Computed values

At the a thermal average over PBEsol's bands (fitted to HSE06's) level, RbInO2 (R-3m) (carriers: electrons) shows a HSE06 conductivity effective mass of electrons of 0.311 m0.

At the a thermal average over PBEsol's bands (fitted to HSE06's) level, NaNbS2 (P63/mmc) (carriers: electrons) shows a HSE06 conductivity effective mass of electrons of 0.602 m0.

According to a thermal average over PBEsol's bands (fitted to HSE06's), CaCu2S2 (P-3m1) has a HSE06 conductivity effective mass of electrons of 0.240 m0.

According to a thermal average over PBEsol's bands (fitted to HSE06's), Cd2SiO4 (I-42m) (carriers: electrons) has a HSE06 conductivity effective mass of electrons of 0.375 m0.